Simulation summary

At the PBE+D3(BJ) level, a neutral Al vacancy (V_Al) (site 5 of 8) in ordered AlP0.375As0.625 (Cm, monoclinic) (supercell of 32 atoms) (remark: doubtful: the moment doesn't fit the electron count, so bands are partly filled on this k-mesh) shows a net spin magnetic moment per cell of 1.122 Bohr magnetons and a highest spin magnetic moment among all atomic sites of 0.144 Bohr magnetons.